compound; space group; theory; remark; magnetic moment [μ_B/atom]
Mg2NiF6 (magnesium nickel fluoride); P42/mnm; r²SCAN; -; 0.0
Be3ZnGa4As4Te4; P2221; r²SCAN; -; 0.0
GdGeLiN4Si; I-4; HSE; the magnetic order is undecided; 0.0
Pt5AgSn2; P4/mmm; r²SCAN; -; 0.0
Mg34SiTe36; Pm; r²SCAN+rVV10; -; 0.0
C4NTi4W; Cmcm; r²SCAN; -; 0.0
Rb2BiNbO6 (rubidium bismuth niobium oxide); P4mm; r²SCAN; -; 0.0
intermetallic Zr6Pd7Al16; Fm-3m; r²SCAN; -; 0.0
MnNi3N; Pm-3m; r²SCAN; -; 1.1
VSi4 (vanadium silicide); C222; r²SCAN; -; 0.0
CuTaS3 (copper tantalum sulfide); P-1; r²SCAN; -; 0.0
NiTi7O16 (nickel titanium oxide); P-4m2; r²SCAN; -; 0.0
PbHg10TcSe4S8; P1; r²SCAN+rVV10; -; 0.1
COSc2; P-6m2; r²SCAN; -; 0.0
Li2Cr2O7; P-3; r²SCAN+rVV10; -; 0.0
Hg2Mo2O7; P-1; r²SCAN+rVV10; -; 0.0
Ba2LaO3 (barium lanthanum oxide); Immm; r²SCAN+rVV10; -; 0.0
intermetallic TiCoRuGa; F-43m; r²SCAN; -; 0.0
SrY3Si4 (strontium yttrium silicide); P-1; r²SCAN+rVV10; the magnetic order is undecided; 0.1
intermetallic Zr7RhCdIn; P4/mmm; r²SCAN; -; 0.0
intermetallic Pd3Zn23; Pm; r²SCAN; -; 0.0
F48IN8O16P7; Cmmm; HSE06+D3; -; 0.0
Ca7Bi2TeI6; P-31m; HSE; -; 0.0
Cs7Ca2H11 (cesium calcium hydride); C2/m; r²SCAN+rVV10; -; 0.0